Calculated properties

| Formula | Symmetry | System | Method | Remark | Result |
|---|---|---|---|---|---|
| FeZnO3 | R-3 | Cd substituting for Zn, 1 in 8 | DFT-PBEsol | doubtful: the cell isn't fully relaxed | electronic density of states near the Fermi level (within about 0.4 eV) 0.519 states/eV per atom; spin polarization near the Fermi level -97.20 %; total magnetic moment per cell 16 Bohr magnetons; largest on-site spin moment 1.606 Bohr magnetons |
| SrCa$_5$Ag$_6$ | No. 10 | neutral Sr-on-Ca antisite (site 2 of 3), 24-atom cell | BLYP | - | electronic density of states near the Fermi level (within about 0.4 eV) 0.694 states/eV per atom |
| Mg$_4$CuIn | No. 15 | substitutional Sn impurity at the Mg site (13-fold site), 1 in 16 | DFT-r2SCAN | - | electronic density of states near the Fermi level (within about 0.4 eV) 0.359 states/eV per atom |
| Ta2Pd9Ga | P4/mmm | neutral Ta vacancy, 24-atom cell | AM05 | - | electronic density of states near the Fermi level (within about 0.4 eV) 0.520 states/eV per atom |
| Mg$_6$CuGa$_2$ | No. 189 | neutral Mg vacancy (13-fold site), 27-atom cell | DFT-r2SCAN | - | electronic density of states near the Fermi level (within about 0.4 eV) 0.332 states/eV per atom |
| HfZr$_2$Ti$_4$N$_7$ | No. 160 | substitutional B impurity at the N site (site 7 of 7), 4.76% B | DFT-HSE06 | - | electronic density of states near the Fermi level (within about 0.4 eV) 0.284 states/eV per atom |
| ZrTiSe4 | P2/m | - | DFT (LDA) | - | electronic density of states near the Fermi level (within about 0.4 eV) 0.311 states/eV per atom |
| La$_4$Y$_4$Bi$_3$Sb | No. 107 | - | DFT-r2SCAN | - | electronic density of states near the Fermi level (within about 0.4 eV) 0.890 states/eV per atom; Voigt–Reuss–Hill shear modulus 32.86 GPa; E$_{VRH}$ 82.46 GPa; mixing energy relative to LaYBi and LaYSb in the P4/nmm structure 1.096 meV per atom; Poisson's ratio (Voigt–Reuss–Hill average) 0.255; polycrystalline longitudinal sound velocity 3.755 km s⁻¹ |